Simulation summary

At the PET-MAD-S 1.6 (machine-learned potential) level, Sc4Bi4TeSe3 (space group I4mm) (remark: doubtful: the cell and its end members may not have kept one structure) shows an energy of mixing from ScBiTe and ScBiSe in the P4/nmm structure of 11.76 meV/atom.